Computed values

Formula & Functional & Valence band lineup (ZnS measured from GeSb2Te4) [eV] \\
\hline
cubic ZnS(110)/rhombohedral GeSb2Te4(0001) heterointerface & r²SCAN+rVV10 with HSE06 band edges & -1.88 \\